tetragonal YRuIn₅ (P4/mmm), neutral Va_Ru, pure-element reservoirs, 28-atom supercell / DFT (PBEsol) / formation enthalpy 0.5 eV